Computed values

crystal	space group	theory	result	experiment
perovskite NaMoO₃	-	r²SCAN	density 4.80 g/cm³; energy above competing phases 12 meV/atom; cohesive energy 5.23 eV/atom; states at Fermi level 0.21 per eV per atom	-
Sc₂CoGeSi	C2/m	r²SCAN	density 5.05 g/cm³; energy above competing phases 3 meV/atom; cohesive energy 5.09 eV/atom; states at Fermi level 0.54 per eV per atom	-
FeCo3	Fm-3m	r²SCAN	density 8.65 g/cm³; energy above competing phases 29 meV/atom; cohesive energy 4.77 eV/atom; states at Fermi level 0.89 per eV per atom	-
La6ZrO12	R-3	r²SCAN	density 5.96 g/cm³; energy above competing phases 92 meV/atom; cohesive energy 6.79 eV/atom; states at Fermi level 0.39 per eV per atom	-
aluminium selenide	Cc	r²SCAN	density 3.81 g/cm³; energy above competing phases -44 meV/atom; cohesive energy 3.96 eV/atom	density 3.91 g/cm³ (monoclinic); Al2Se3 (phase not stated): cohesive energy 3.93 eV per atom (heats of formation)
LiAu₄In	C2/m	r²SCAN	density 14.37 g/cm³; energy above competing phases 25 meV/atom; states at Fermi level 0.28 per eV per atom	-
Ca₂VO₃	P3̄m1	r2SCAN+U	density 4.03 g/cm³; energy above competing phases 27 meV/atom	-
ZnAlSbTe	Pmn2₁	r2SCAN+rVV10	density 4.95 g/cm³; energy above competing phases 9 meV/atom; cohesive energy 3.06 eV/atom	-
Tb₂GeSi	Amm2	GGA-PBEsol	density 8.01 g/cm³; energy above competing phases 7 meV/atom; states at Fermi level 0.51 per eV per atom	-
Hg2CdTe3	Imm2	r2SCAN+rVV10	density 7.15 g/cm³; energy above competing phases 4 meV/atom; cohesive energy 2.00 eV/atom	-
ScHfPd₆	P6₃/mmc	r²SCAN	density 11.36 g/cm³; energy above competing phases 19 meV/atom; cohesive energy 5.25 eV/atom; states at Fermi level 0.21 per eV per atom	-
La₄Rh₂Br₃	P3̄m1	r2SCAN+D4	density 6.07 g/cm³; energy above competing phases 36 meV/atom; states at Fermi level 0.56 per eV per atom	-